First-principles data

According to harmonic transition-state theory on r2SCAN+rVV10//rev-vdW-DF2, oxygen-assisted abstraction NH3* + O* → NH2* + OH* on Ru(10-15) precovered with 8.9 O per nm² (lateral cell area: 1.35 nm²) (remark: the same calculation in rev-vdW-DF2 missed its lab check on clean surfaces' barriers; the layer rearranges into a higher form than its reference, and a lower one may exist; the search may have missed a lower arrangement of the layer) has a log10 of the forward rate constant in s⁻¹ at 200 °C, per site at unit coverages of 1.3, a log10 of the forward rate constant in s⁻¹ at 300 °C, per site at unit coverages of 3.4, a log10 of the forward rate constant in s⁻¹ at 400 °C, per site at unit coverages of 4.9 and a log10 of the reverse rate coefficient in s⁻¹ per surface site at 300 °C, for unit coverages of the reacting species of 4.0.

According to harmonic transition-state theory on rev-vdW-DF2, the reaction Rh(EtCp)* → Rh* + (EtCp)* on Rh(111) (remark: this method missed its lab check on barriers; DFT didn't follow the whole path) has a decadic logarithm of the forward rate coefficient in s⁻¹ at 200 °C of 2.8, a decadic logarithm of the forward rate coefficient in s⁻¹ at 300 °C of 4.5, a decadic logarithm of the forward rate coefficient in s⁻¹ at 400 °C of 5.6 and a log10 of the reverse rate coefficient in s⁻¹ per surface site at 300 °C, for unit coverages of the reacting species of 6.3.

According to harmonic transition-state theory on r2SCAN+rVV10//rev-vdW-DF2, BH3(ads) → BH2(ads) + H(ads) on the Co(0001) surface (remark: the same calculation in rev-vdW-DF2 missed its lab check on barriers) has a decadic logarithm of the forward rate coefficient in s⁻¹ at 200 °C of 10.7, a decadic logarithm of the forward rate coefficient in s⁻¹ at 300 °C of 11.3, a decadic logarithm of the forward rate coefficient in s⁻¹ at 400 °C of 11.7, a log10 of the reverse rate coefficient in s⁻¹ per surface site at 300 °C, for unit coverages of the reacting species of 11.6 and a log10 of the fraction of gas-phase collisions with the surface that lead to reaction at 300 °C of 0.0.

According to harmonic transition-state theory on optB88-vdW//rev-vdW-DF2, dissociation of adsorbed SiHF3 into SiF3* and H* on Si-terminated C54 TiSi2(111) (remark: the same calculation in rev-vdW-DF2 missed its lab check on barriers; a pose with a barely broken bond is lower; DFT didn't follow the whole path) has a decadic logarithm of the forward rate coefficient in s⁻¹ at 200 °C of 8.1, a decadic logarithm of the forward rate coefficient in s⁻¹ at 300 °C of 8.6 and a decadic logarithm of the forward rate coefficient in s⁻¹ at 400 °C of 8.9.

At the harmonic transition-state theory on rev-vdW-DF2 level, W(C2H4)(a) → W(a) + C2H4(a) on the (110) face of tungsten (remark: this method missed its lab check on barriers) shows a decadic logarithm of the forward rate coefficient in s⁻¹ at 200 °C of 8.7, a decadic logarithm of the forward rate coefficient in s⁻¹ at 300 °C of 9.5, a decadic logarithm of the forward rate coefficient in s⁻¹ at 400 °C of 10.0 and a log10 of the reverse rate coefficient in s⁻¹ per surface site at 300 °C, for unit coverages of the reacting species of 8.1.

At the harmonic transition-state theory on RPBE//rev-vdW-DF2 level, the reaction CH3NH* → CH3N* + H* on Co/Si-terminated CoSi2(110) shows a decadic logarithm of the forward rate coefficient in s⁻¹ at 200 °C of 3.3, a decadic logarithm of the forward rate coefficient in s⁻¹ at 300 °C of 5.0, a decadic logarithm of the forward rate coefficient in s⁻¹ at 400 °C of 6.3 and a log10 of the reverse rate coefficient in s⁻¹ per surface site at 300 °C, for unit coverages of the reacting species of 4.1.

According to harmonic transition-state theory on rev-vdW-DF2, the reaction Ir(EtCp)(chd)* + O* → Ir(cyclo[CH2CHCHCHCHCH])(EtCp)* + OH* on Ir(211) (chd: 1,3-cyclohexadiene) (remark: this method missed its lab check on barriers; a much lower path may exist) has a log10 of the forward rate constant in s⁻¹ at 200 °C, per site at unit coverages of -6.1, a log10 of the forward rate constant in s⁻¹ at 300 °C, per site at unit coverages of -2.9, a log10 of the forward rate constant in s⁻¹ at 400 °C, per site at unit coverages of -0.6 and a log10 of the reverse rate coefficient in s⁻¹ per surface site at 300 °C, for unit coverages of the reacting species of -11.5.

According to harmonic transition-state theory on RPBE//rev-vdW-DF2, the reaction CHOH* → CH* + OH* on Ni/Si-terminated NiSi(111) has a decadic logarithm of the forward rate coefficient in s⁻¹ at 200 °C of 12.4, a decadic logarithm of the forward rate coefficient in s⁻¹ at 300 °C of 12.6, a decadic logarithm of the forward rate coefficient in s⁻¹ at 400 °C of 12.7 and a log10 of the reverse rate coefficient in s⁻¹ per surface site at 300 °C, for unit coverages of the reacting species of -4.2.

At the harmonic transition-state theory on RPBE//rev-vdW-DF2 level, the fragmentation of adsorbed SiH3CH2CHCH2 into CH2CHCH2 and SiH3 adspecies on Si-terminated NiSi2(111) shows a decadic logarithm of the forward rate coefficient in s⁻¹ at 200 °C of 0.1, a decadic logarithm of the forward rate coefficient in s⁻¹ at 300 °C of 2.4, a decadic logarithm of the forward rate coefficient in s⁻¹ at 400 °C of 4.0, a log10 of the reverse rate coefficient in s⁻¹ per surface site at 300 °C, for unit coverages of the reacting species of 0.2 and a log10 of the fraction of gas-phase collisions with the surface that lead to reaction at 300 °C of -14.2.

According to harmonic transition-state theory on rev-vdW-DF2, the reaction MoCp(CO)2(NO)* → Mo(CO)2(NO)* + (Cp)* on Mo(321) precovered with 1.8 (Cp) per nm² (1.67 nm² cell) (remark: this method missed its lab check on clean surfaces' barriers; an adsorbed state may be short-lived; the barrier may be far too high, as the path may not begin at the reactant's lowest pose; may be too fast, as any rise to the separated fragments isn't counted) has a decadic logarithm of the forward rate coefficient in s⁻¹ at 200 °C of -2.1, a decadic logarithm of the forward rate coefficient in s⁻¹ at 300 °C of 0.7 and a decadic logarithm of the forward rate coefficient in s⁻¹ at 400 °C of 2.6.

According to harmonic transition-state theory on optB88-vdW//rev-vdW-DF2, the reaction Al(Cp)* → Al* + (Cp)* on Al/Rh-terminated RhAl(110) (remark: the same calculation in rev-vdW-DF2 missed its lab check on barriers; DFT didn't follow the whole path) has a decadic logarithm of the forward rate coefficient in s⁻¹ at 200 °C of 1.6, a decadic logarithm of the forward rate coefficient in s⁻¹ at 300 °C of 3.4, a decadic logarithm of the forward rate coefficient in s⁻¹ at 400 °C of 4.7, a log10 of the reverse rate coefficient in s⁻¹ per surface site at 300 °C, for unit coverages of the reacting species of 10.3 and a log10 of the fraction of gas-phase collisions with the surface that lead to reaction at 300 °C of 0.0.

At the harmonic transition-state theory on rev-vdW-DF2 level, CH3NC(CH3)NCH2O(ads) → CH3NC(CH3)NCHO(ads) + H(ads) on the Cu(111) surface (remark: this method missed its lab check on barriers) shows a decadic logarithm of the forward rate coefficient in s⁻¹ at 200 °C of 5.9, a decadic logarithm of the forward rate coefficient in s⁻¹ at 300 °C of 7.2, a decadic logarithm of the forward rate coefficient in s⁻¹ at 400 °C of 8.1 and a log10 of the reverse rate coefficient in s⁻¹ per surface site at 300 °C, for unit coverages of the reacting species of 3.0.

According to harmonic transition-state theory on RPBE//rev-vdW-DF2, the conversion of adsorbed Ti(NH)Cl to adsorbed Ti(HCl)N on the N/Ti-terminated TiN(100) surface (remark: probably too high; no saddle, and the path may rise further; a reactant or product has no intact minimum) has a decadic logarithm of the forward rate coefficient in s⁻¹ at 200 °C of -14.3, a decadic logarithm of the forward rate coefficient in s⁻¹ at 300 °C of -9.3 and a decadic logarithm of the forward rate coefficient in s⁻¹ at 400 °C of -5.8.

According to harmonic transition-state theory on optB88-vdW//rev-vdW-DF2, SiH3I* → SiH3* + I* on the Si-terminated NbSi2(10-12) surface (remark: the same calculation in rev-vdW-DF2 missed its lab check on barriers; it probably has a faster way to split) has a decadic logarithm of the forward rate coefficient in s⁻¹ at 200 °C of 10.2, a decadic logarithm of the forward rate coefficient in s⁻¹ at 300 °C of 10.6, a decadic logarithm of the forward rate coefficient in s⁻¹ at 400 °C of 10.8, a log10 of the reverse rate coefficient in s⁻¹ per surface site at 300 °C, for unit coverages of the reacting species of -0.1 and a log10 of the fraction of gas-phase collisions with the surface that lead to reaction at 300 °C of -0.8.

According to harmonic transition-state theory on optB88-vdW//rev-vdW-DF2, CH2CHCH2* decomposition to CH2CH* + CH2* on an Ni-terminated δ-Ni2Si(100) slab with axes labelled so that b < a < c (remark: the same calculation in rev-vdW-DF2 missed its lab check on barriers) has a decadic logarithm of the forward rate coefficient in s⁻¹ at 200 °C of -0.6, a decadic logarithm of the forward rate coefficient in s⁻¹ at 300 °C of 1.6, a decadic logarithm of the forward rate coefficient in s⁻¹ at 400 °C of 3.3 and a log10 of the reverse rate coefficient in s⁻¹ per surface site at 300 °C, for unit coverages of the reacting species of 8.8.

At the harmonic transition-state theory on optB88-vdW//rev-vdW-DF2 level, the surface reaction CH3CH(ads) + O(ads) → CH3C(ads) + OH(ads) on Ni(111) (remark: the same calculation in rev-vdW-DF2 missed its lab check on barriers) shows a log10 of the forward rate constant in s⁻¹ at 200 °C, per site at unit coverages of 2.4, a log10 of the forward rate constant in s⁻¹ at 300 °C, per site at unit coverages of 4.3, a log10 of the forward rate constant in s⁻¹ at 400 °C, per site at unit coverages of 5.7 and a log10 of the reverse rate coefficient in s⁻¹ per surface site at 300 °C, for unit coverages of the reacting species of 0.3.